First-principles data

amorphous indium zinc oxide with an atomic In:Zn ratio of 1:3, Zn atom (bonded to 5 O; 3.58 Å from the defect) at an O vacancy holding one H (charge -1; as H on metal; the missing O was bonded to 1 In and 3 Zn; nearest metals In at 1.5 Å, Zn at 1.8 Å, Zn at 1.9 Å, Zn at 2.2 Å and In at 3.3 Å) by LAK on r²SCAN geometries (remark: such values missed their lab check; a learned potential made the glass; it may ionize in a larger cell; metals trap two of the electrons, and in HSE06 such forms are almost never as stable as charge +1) => quadrupole coupling C_Q of ⁶⁷Zn -12.4 MHz
HZO (HfZrO4) (Pc, #7), Ta_Hf center, net spin 2 μB at charge -1 and 1 μB at charge -2 by HSE06 (remark: one charge is never the lowest (negative U); from an extrapolated curve; such values missed their lab check) => relaxation energy (charge -2, from the geometry of charge -1) 1.67 eV, Huang Rhys factor (charge -2, from the geometry of charge -1) 66
amorphous In-Ga-Zn oxide (In:Ga:Zn = 3:1:2), O atom (neighbours Zn at 1.97 Å (which has 4 O), In at 2.10 Å (6 O), In at 2.19 Å (4 O), In at 2.42 Å (7 O); 3.58 Å from the defect) at an O vacancy (charge 0; the missing O was bonded to 3 In and 1 Ga; nearest metals In at 1.9 Å, In at 2.1 Å, In at 2.3 Å, Ga at 2.9 Å and Zn at 3.3 Å), 1 eV broadening, energy scale calibrated to ZnO's measured peak by r²SCAN with a full core hole (remark: such values missed their lab check; a learned potential made the glass) => onset of the O K-edge absorption (where the cross-section reaches 0.25 Mb) 531.25 eV, centroid of the O K-edge absorption (over 528 to 548 eV) 538.41 eV, peak energy of the O K-edge absorption (1st of 4 peaks) 533.7 eV, peak energy of the O K-edge absorption (2nd of 4 peaks) 537.0 eV, peak energy of the O K-edge absorption (3rd of 4 peaks) 541.9 eV, peak energy of the O K-edge absorption (4th of 4 peaks) 547.2 eV
a free-standing (10-10) film of 6 cation layers cut from wurtzite (P63mc) GaN, 2×1 cell, bare, doped with 1 In for Ga per 33 Å² cell, dopants in the outermost cation layer by r²SCAN+rVV10 (remark: not checked against measurements) => mean effective coordination number of In 3.0, mean bond length of In 2.085 Å, mean Bader charge of In 1.46 e, mean change in the bond vectors far from the dopants 0.00 Å
gaseous GaMe2I, name: iododimethylgallium by binary-encounter-Bethe (BEB) theory on G0W0 levels//ωB97X-D3(BJ) (remark: not checked against measurements) => total electron-impact ionization cross section at 10 eV 0.226 Å², total electron-impact ionization cross section at 12 eV 1.48 Å², total electron-impact ionization cross section at 15 eV 3.54 Å², total electron-impact ionization cross section at 20 eV 7.20 Å², total electron-impact ionization cross section at 30 eV 11.8 Å², total electron-impact ionization cross section at 50 eV 14.9 Å²
ditantalum nitride (Ta2N) (P-31m, #162), argon diffusing interstitially by r²SCAN (remark: not checked against measurements; the lowest interstitial has a host atom off its site, which may take a high barrier to reach; in the undisturbed crystal it would dissolve less, bind to vacancies more strongly and perhaps move faster; the small cell strains the saddle, raising its energy) => migration barrier for diffusion within the (001) plane (without zero-point energy) 0.99 eV, migration barrier for diffusion within the (001) plane (with zero-point energy) 0.98 eV
the transition state of the gas-phase insertion MoHCp(CO)3 + SiF2 → Mo(SiHF2)Cp(CO)3, singlet path by ωB97X-D3(BJ) => Mo-H distance (breaking bond) 1.74 Å, Mo-H Mayer bond order (breaking bond) 0.65, Mo-Si distance (forming bond) 2.63 Å, Mo-Si Mayer bond order (forming bond) 0.76, Si-H distance (forming bond) 1.93 Å, Si-H Mayer bond order (forming bond) 0.26
Ru(0001), with a quarter layer of O in hcp hollows (2×2), Ge atom (bonded to 4 Cl) of intact adsorbed GeCl4, coverage 0.99 per nm² by PBEsol ΔSCF on r²SCAN+rVV10 geometries (remark: its lab check passed, but had no case like this; a 3p hole stands in for the 3d one; at best metastable, as a reacted form is lower) => core-level Ge 3d5/2 binding energy (from the Fermi level, calibrated to one measured line) 31.23 eV